Computed values

When a top Cr atom (originally bonded to 5 F) carrying 1 acac (the surface has 1 F fewer) on fivefold-coordinated site on CrF₃(011̄2) (1.27 nm² cell) is calculated with r2SCAN+rVV10, the Bader charge of the Cr atom is 2.02 e, the total ligand charge by Bader partitioning is -0.41 e, the outward relaxation of the Cr atom is 0.11 angstrom, the shortest Cr–surface bond length is 1.90 angstrom and the number of remaining Cr–surface bonds is 4. When Hf diffusion by exchange with a vacancy in RhSi in Pnma (on Rh's site, paired with a vacancy of Rh, axes b < a < c, rich limits set by the pure elements or spontaneous vacancies, ignoring other compounds) is calculated with RPBE on r2SCAN geometries (remark: the same calculation in r2SCAN missed its lab check; may not be converged with the cell's size; an upper bound; diffusion in real samples may be far faster), the Q with thermal equilibrium vacancies (Rh-rich limit) is 4.97 eV and the Q with thermal equilibrium vacancies (Si-rich limit) is 3.39 eV.